DFT results

the (001) Te surface [Pm$\bar{3}$m] (film thickness 9.5 Å) was studied in r²SCAN, where its density of states within about 0.2 eV of the Fermi level equals 0.620 states/eV per atom.